Calculated properties

Formula; Symmetry; Case; Method; Minimum Pd–Pd nearest-neighbor distance [angstrom]; Closest Pd···Mo contact [angstrom]; Minimum Mo–Mo nearest-neighbor distance [angstrom]
Mo; Im-3m; palladium atoms randomly occupying molybdenum lattice sites, 12.0 per 100 lattice sites; DFT (PBEsol); 2.71; 2.64; 2.53